Calculated properties

bare GaP(110), recoil ejection of Ga from the surface, kick along the outward normal to the Ga atom, which has 3 Ga-P bonds to the surface and lies 0.60 Å below the highest atom, 1.25 nm² cell at 0 K, one trajectory after a recoil of 7.103 eV; r2SCAN molecular dynamics; local magnetic moment in the atomic spheres of the Ga at 13.39 fs: 0.00 μB; local magnetic moment in the atomic spheres of the Ga at 24.66 fs: 0.00 μB; local magnetic moment in the atomic spheres of the Ga at 40.1 fs: 0.01 μB; local magnetic moment in the atomic spheres of the Ga at 54.31 fs: 0.00 μB; local magnetic moment in the atomic spheres of the Ga at 72.34 fs: 0.00 μB; local magnetic moment in the atomic spheres of the Ga at 91.89 fs: 0.00 μB